Calculated properties

formula  system  functional  remark  result
unsupported 5-cation-layer (111) slab cleaved from ferroelectric o-Hf0.5Zr0.5O2 (Pca21)  polar axis c, Hf and Zr in alternate planes, with 1 NH3 taken up on each face per 45 Å² cell  r²SCAN+rVV10  not checked against measurements  average M–O_4c bond length on the negative polar face 2.20 Å; average Bader charge of 4-fold cation-coordinated oxygen at the negatively polarized surface -1.34 e
free-standing (-111) slab of monoclinic (P21/c) HfO2 with 5 cation layers  with 3 HCl taken up on each face per 44 Å² cell  r²SCAN+rVV10  not checked against measurements  mean d(M–O_4c) at the surface 2.19 Å; average net atomic charge (Bader) of surface oxygen with 4 cation neighbors -1.34 e; mean bond distance from surface OH to its 3 neighbouring cations 2.23 Å; average Bader charge of surface OH bonded to 3 cations -0.70 e; average M–H2O bond length for surface H2O coordinated to 1 cation 2.16 Å; mean Bader charge of surface μ_1-H2O 0.00 e
a free-standing (110) film of 7 cation layers cut from rock salt (Fm-3m) ZnO  bare  r²SCAN+rVV10  not checked against measurements; it may have no barrier to the lower form; only metastable  mean d(M–O_4c) at the surface 2.08 Å; average net atomic charge (Bader) of surface oxygen with 4 cation neighbors -1.23 e
free-standing (100) slab of monoclinic (P21/c) ZrO2 with 6 cation layers  with 3 H2O taken up on each face per 28 Å² cell  r²SCAN+rVV10  not checked against measurements  mean d(M–O_4c) at the surface 2.19 Å; average net atomic charge (Bader) of surface oxygen with 4 cation neighbors -1.36 e; average M–OH bond length for surface OH coordinated to 1 cation 2.04 Å; mean Bader charge of surface μ_1-OH -0.66 e; mean bond distance from surface OH to its 2 neighbouring cations 2.15 Å; average Bader charge of surface OH bonded to 2 cations -0.68 e
(001) slab in vacuum with 6 cation layers cleaved from bulk θ-Al2O3 (space group C2/m)  indexed on a 11.8 × 2.9 × 5.6 Å cell, 2×1 cell, with 1 × (3 O replaced by 2 N) on each face per 34 Å² cell  r²SCAN+rVV10  not checked against measurements  mean d(M–O_4c) at the surface 1.97 Å; average net atomic charge (Bader) of surface oxygen with 4 cation neighbors -1.69 e